Q: What does r2SCAN+rVV10 give for an isolated slab with 6 metal-atom layers built from bulk ferroelectric Pca21 ZrO$_{2}$ in the (001) orientation (polar axis along c, clean surfaces, labeled by the as-cut polarization) (remark: not checked against measurements; the film left that phase as it relaxed, and what it became depends on the search)?
A: The excess stress per surface in the direction of the 5.06 Å cell edge (positive values tensile) is 0.82 N/m, the excess in-plane normal force per unit width per face perpendicular to the 5.06 Å cell edge (positive in tension) is 4.58 N/m and the absolute in-plane excess shear stress per surface parallel to the 5.06 Å cell edge is 5.12 N/m.